Calculated properties

hexagonal hafnium disilicide (HfSi₂) (P6₂22); r²SCAN+D3(BJ)-ATM; density of states N(E) averaged over approximately E_F ± 0.2 eV 0.326 states/eV per atom
monoclinic V₂CdCaO₇ (C2); DD-r²SCANH; theoretical bandgap 5.81 eV
(110) monoclinic TaInO₃ surface (C2/m), 12.5 Å thick layer; DFT-HSE06; CBM depth below vacuum 3.52 eV
rhombohedral CuAgCo₂ (R-3m); DFT-r2SCAN; a-axis lattice constant 2.595 Å; cell parameter along the c axis 26.49 Å; ρ 9.328 g/cm3; average nearest-neighbor distance ⟨d_NN⟩ 2.562 Å; separation of the closest pair of atoms 2.550 Å
monoclinic W₃O₈ (P2/c), Ta on the W site (site 1 of 2), 1/12 substitution; DFT-PBEsol; substitutional energy -2.66 eV
trigonal ZnCd₂Mg₃Se₆ (P3m1), neutral Mg vacancy (site 1 of 3), supercell size: 48 atoms; DFT-r2SCAN (remark: doubtful: the moment doesn't fit the electron count, so bands are partly filled on this k-mesh); net spin magnetic moment per cell 1.777 μB; maximum site-projected spin moment 0.322 μB
monoclinic MoWSSe₃ (P2₁/m), neutral W vacancy, vs. pure elements, 24 atoms/cell; rVV10; formation energy E_f 4.11 eV
(11-20) rhombohedral CoSrGe₂ surface (R-3m), 8.0 Å thick layer; DFT-HSE06; theoretical bandgap 0.00 eV
monoclinic Al₈Mn₄La (C2/m), Ge on the Al site (10-fold site), 1/16 substitution; PBEsol+DMFT (remark: not the ground state); largest persistent d-electron local moment in the paramagnet 2.309 μB; largest instantaneous d-electron local moment 2.837 μB
(010) orthorhombic SnIn₂Pd₂RhY₃ surface (Amm2), 19.7 Å thick layer; DFT-r2SCAN (remark: doubtful); density of states N(E) averaged over approximately E_F ± 0.2 eV 0.635 states/eV per atom
(101) tetragonal SnTe₃ surface (P4/nmm), 8.3 Å thick layer; DFT (LDA); WF 4.77 eV
tetragonal Pd₉Y₂Te (P4/mmm), Zr on the Y site, 1/4 substitution; DFT-PBEsol; substitutional energy -0.05 eV